First-principles data

Ca₂S₆SnZr in P2₁/c
functional: r²SCAN
shortest Zr–neighbor distance in the first coordination shell: 2.545 Å
largest Zr–ligand distance in the first coordination shell: 2.572 Å